DFT results

r2SCAN+SOC gives Mg2ZnCrN4 in I-42m a r2SCAN Eg w/ SOC of 1.06 eV.